First-principles data

As2 Bi1 Pt2 Sb1 in #4 was studied in r2SCAN, where its formation energy from the elements equals -0.46 eV atom⁻¹.

Within HSE06, a neutral I vacancy (site 1 of 3) in TlIn4I5 in Immm (30-atom cell, from the pure elements) (remark: doubtful: it includes the strain energy of another functional's geometry) is found to have a defect formation energy of 2.68 eV.

the magnesium rhodium germanide Mg4Rh5Ge in #123 was studied in PET-OMAD-S (machine-learned potential), where its formation energy from the elements equals -0.48 eV atom⁻¹.

Within PBEsol, Pt incorporated on the Co sublattice (PtCo) (next to 9 Co and 3 Mo) in Mo-Co compound MoCo5 in #189 (1 out of 30) (remark: doubtful: two programs disagree under PBEsol) is found to have a total magnetization of the cell of 22.63 Bohr magnetons.

A film, in (0001) orientation, of Ac1 At3 (~12 Å thick, outermost At replaced by Br) was studied in r2SCAN-L, where its IP equals 5.21 eV.

The (10-11) surface of Ir3Co2 in R-3m (4.6 Å film) was studied in r2SCAN, where its workfunction equals 5.03 eV.

Within rSCAN, a neutral Y vacancy (VY) in strontium calcium yttrium selenide SrCa2YSe4 in #10 (32-atom simulation cell, with respect to the elemental phases) (remark: doubtful: it includes the strain energy of another functional's geometry) is found to have a defect formation energy of 1.11 eV.

A neutral Ni antisite on the Fe site (NiFe) in Fe-Co-Ni compound FeCoNi4 in #25 (periodic cell with 36 atoms) was studied in r2SCAN, where its average displacement of first-nearest-neighbor atoms away from the defect site equals -0.011 Å and its maximum atomic displacement in the host lattice equals 0.030 Å.

Within r2SCAN, Zr incorporated on the Ta sublattice (Zr_Ta) in hafnium tantalum vanadium carbide Hf2Ta2V3C7 in #166 (x_Zr = 25%) is found to have an a-axis length of 3.127 Å, a unit-cell parameter c of 53.02 Å, an average distance from the dopant site to its 6 nearest neighbors of 2.291 Å and a volumetric strain based on volume per atom of 1.200 %.

The (1 0 0) facet of iron aluminum oxide FeAlO4 in #109 (film thickness 9.3 Å) was studied in r2SCAN (remark: not the ground state), where its maximum local spin moment equals 2.822 Bohr magnetons.

Within r2SCAN, Mg incorporated on the Y sublattice (MgY) in yttrium hexaboride in #221 (1 out of 8) is found to have an a-axis length of 4.098 Å, an average distance from the dopant site to its 24 nearest neighbors of 3.087 Å and a volumetric strain based on volume per atom of 0.690 %.

the potassium cadmium fluoride KCd2F5 in #71 was studied in r2SCAN+D3(BJ)-ATM, where its volume equals 14.4 Å^3/atom.

Pb incorporated on the Bi sublattice (PbBi) in bismuth oxysulphide in #15 (1 out of 16) was studied in HSE06, where its calculated max. energy gap near EF equals 1.452 eV, its calculated energy separation between the highest filled and lowest empty states equals 0.398 eV and its maximum local spin moment equals 0.301 Bohr magnetons.

The (1 0 0) facet of Ti-Nb-Mo compound Ti2Nb5Mo in #139 (film thickness 6.8 Å) was studied in rev-vdW-DF2, where its DOS near EF (about ±0.2 eV) equals 1.354 states/eV per atom.

N substituting for O (site 3 of 3) in BaI2O6 in C2/c (1 in 24) was studied in RS-DDH, where its calculated max. energy gap near EF equals 3.877 eV, its calculated energy separation between the highest filled and lowest empty states equals 3.877 eV, its total magnetization of the cell equals 1 Bohr magnetons and its maximum local spin moment equals 0.696 Bohr magnetons.

Within PBE0, La1 N2 O1 Ta1 in #57 is found to have a calculated max. energy gap near EF of 2.980 eV and a calculated energy separation between the highest filled and lowest empty states of 2.980 eV. In the lab, La1 N2 O1 Ta1 (perovskite) shows an optical gap of 2.0 eV (powder, from absorption onset wavelength, diffuse reflectance).

A sheet of Re2SSe2Te in P-1 (2 layers) was studied in HSE06+D3, where its energy of cleavage equals 0.33 J/m².

Within LDA, a neutral P antisite on the In site (PIn) (site 4 of 4) in Al3 As3 In4 P4 in #1 (28-atom simulation cell, with respect to the elemental phases) (remark: doubtful: it includes the strain energy of another functional's geometry) is found to have a defect formation energy of 2.22 eV.

the Nb-W-Mo compound Nb3W2Mo4 in #164 was studied in PBEsol, where its wavenumber of the lowest-lying optical phonon at the Brillouin zone centre (negative if imaginary) equals 118.7 cm-1.

A film, in (11-20) orientation, of magnesium copper arsenide MgCuAs (thickness: approx. 8 Å, indexing: ordered cell, substitution: Zn for outermost Mg) was studied in HSE06, where its calculated smallest direct gap equals 0.501 eV.

Within r2SCAN, the (1 1 0) facet of Ru-Pt-Ni-Al compound Ru2PtNiAl4 in #99 (film thickness 10.6 Å) is found to have a workfunction of 4.86 eV.

the Y-Ru-Cu-Zn compound Y4RuCu2Zn in #166 was studied in PBEsol, where its DOS near EF (about ±0.4 eV) equals 0.679 states/eV per atom.

Within PET-MAD-S 1.6 (machine-learned potential), the (10-10) surface of Pt3Cu in R-3m (6.3 Å film) is found to have a surface formation energy of 2.00 J/m².

A neutral N vacancy (site 3 of 8) in InGaAl2N4 in Pm (32-atom cell, from the pure elements) was studied in HSE06 (remark: doubtful: it includes the strain energy of another functional's geometry), where its defect formation energy equals 4.70 eV.